Compound & Case & Theory & Remark & O 1s XPS binding energy shift vs. the mean over O atoms in the defect-free film [eV] \\
\hline
amorphous In-Ga-Zn oxide (In:Ga:Zn = 4:2:3) & O atom (of a hydroxyl; neighbours Zn at 1.97 Å (which has 4 O), In at 2.15 Å (5 O), Zn at 2.24 Å (4 O); H at 1.005 Å; 1.0 Å from the defect) at interstitial H (charge +1; as a hydroxyl; nearest metals Zn at 2.4 Å, In at 2.5 Å, Zn at 2.6 Å, In at 2.7 Å and Ga at 3.0 Å) & HSE06 ΔSCF on r2SCAN geometries & a learned potential made the glass; without the cell's charged background, about 0.2 eV higher per unit of positive charge & 1.58 \\